Simulation summary

Formula  Symmetry  Theory  Energy of formation [eV per atom]
K3Mn2GeCl9  P-3m1, no. 164  r2SCAN+U+rVV10  -1.72